Simulation summary

tetragonal AlGaIn2Sb4 (#115) was studied in MACE-MPA-0 (machine-learned potential), where its bulk modulus B0 equals 45 GPa.

rhombohedral Hg2PBr (#166) was studied in PBEsol+D3(BJ) (remark: doubtful: it includes the strain energy of another functional's geometry), where its ΔHf equals -0.1 eV/atom.